DFT results

## an isolated pair of neutral Sc and Zr atoms, lowest electronic state found, head-on collision, by centre-of-mass energy
scalar-relativistic r2SCAN results
remark: not checked against measurements
distance of closest approach (at 1000 eV): 0.569 Å
distance of closest approach (at 3000 eV): 0.390 Å

## NH-covered Si-terminated NbSi$_2$(10$\bar{1}$2), simulation cell of 1.53 nm² in the surface plane
rev-vdW-DF2 results
remark: the surface itself rearranges; lies above a mixture of thinner and denser layers in rev-vdW-DF2
work function (11.7 per nm²): 3.53 eV
mean Bader charge per adsorbate (11.7 per nm²): -1.40 e

## O$_2$ on the α-cristobalite SiO$_2$(101) facet with 4.9 Si–CH$_3$ moieties per nm², coverage 0.61 per nm², reacted: CH3O2 (with CH3 from the surface, on Si)
HSE06-D3//r2SCAN+rVV10 results
remark: not checked against measurements; other products may be lower
reactive adsorption energy from the gas (negative if exothermic): -1.56 eV

## an O vacancy holding one H in amorphous In-Zn oxide (In:Zn = 2:1), mean over 5 sites with 3 In around the site, Fermi level at the conduction band minimum, against ½O2 and ½H2
HSE06 hybrid DFT results
remark: a learned potential made the glass; not checked against measurements
formation energy (charge +1): 2.30 eV

## interstitial O$_2$ molecule in 2:1:3 amorphous In-Ga-Zn oxide (ratio In:Ga:Zn), at a site beside a void where it rests at charge 0 as a triplet O2 molecule, with O bonded to Zn at 2.29 Å, and O bonded to In at 2.55 Å, Fermi level at the conduction band minimum, against O2 gas
r2SCAN meta-GGA results
remark: a learned potential made the glass; not checked against measurements, and a related check on crystals missed; without dispersion; one site in one model; includes a lasting rearrangement of the glass
formation energy (charge -2): 0.34 eV

## gaseous ReBr6
PBE0-D3(BJ) results
remark: spin-orbit coupling is treated only roughly
Re-Br distance (centre to ligand): 2.433 Å
intrinsic atomic orbital charge on the central Re: 1.08 e
Bader charge on the central Re: 1.78 e

## CoSi2 (Fm-3m), free-standing 0.71 nm thick (100) film, 5 atomic layers, both faces Si-terminated, with 7.1 N atoms/nm² adsorbed in an ordered layer on the top face
r2SCAN meta-GGA results
remark: not checked against measurements
adsorption energy per N atom (against ½ N2, negative if bound, without zero-point energy): -0.90 eV

## AlN(10$\bar{1}$0) fully covered with Al-NH$_2$ and N-H groups (one NH$_2$ per top Al, one H per top N), O atom (in ClMoO2; bonded to Mo; accepting an H bond from N; one of 2 alike) of the adsorbed product of the step N-H* + MoO2Cl2 → N-MoO2Cl* + HCl, areal coverage of 1.08 per square nanometer
PBEsol ΔSCF on r2SCAN+rVV10 geometries results
remark: not checked against measurements; the product may have lower forms
core-level O 1s binding-energy shift (relative to O bonded to Mo in gaseous MoO2Cl2): -4.08 eV